| Crystal | Space group | Method | Remark | Energy of formation [eV per atom] |
|---|---|---|---|---|
| AgCrGe2O6 | C2/c | PBE+U | - | -1.87 |
| ordered Ti2Mg0.5Zn0.5S4 | F-43m | MACE-MPA-0 (machine-learned potential) | - | -1.27 |
| Al2NAs | P3m1 | r²SCAN+SOC | doubtful: it includes the strain energy of another functional's geometry | -0.44 |
| In2AlN2Sb | P3m1 | PET-OMAD-S (machine-learned potential) | - | -0.19 |